- S on Si's site with added H near the interface of Si4O5N2 on Si(001), 2.9 Å into the Si from interface 1: hybrid DFT (HSE06) (remark: one site in one model; this method missed its lab check) one third of the trace of the 29Si hyperfine tensor A, atom with the most spin, charge state 0 -268.8 MHz
- an N vacancy with added H near the interface of Si2N2O on Si(001), 0.2 Å into the Si from interface 1: hybrid DFT (HSE06) (remark: one site in one model; this method missed its lab check) one third of the trace of the 29Si hyperfine tensor A, atom with the most spin, charge state +1 -282.9 MHz
- an O vacancy near the interface of amorphous ZrO2 on amorphous SiO2, 0.3 Å into the amorphous SiO2 from interface 2, at a site bonded to 1 Si + 2 Zr: hybrid DFT (HSE06) (remark: one site in one model; this method missed its lab check) one third of the trace of the 29Si hyperfine tensor A, atom with the most spin, charge state +1 -652.5 MHz
- an O vacancy near the interface of SiO2 on Si3N4 (model 2), 2.2 Å into the amorphous SiO2 from interface 1, at a site bonded to 2 Si: hybrid DFT (HSE06) (remark: one site in one model; this method missed its lab check) one third of the trace of the 29Si hyperfine tensor A, atom with the most spin, charge state -1 -920.9 MHz